PBEsol gives Li4InVO6 (space group #8) (-1% biaxial strain in the (001) plane) a lattice constant a of 5.537 Å, a unit-cell parameter b of 9.835 Å, a cell length c of 5.024 Å, a calculated density of 3.514 g/cm³, an avg. NN distance rNN of 1.803 Å and a shortest O–neighbor distance in the first coordination shell of 1.695 Å.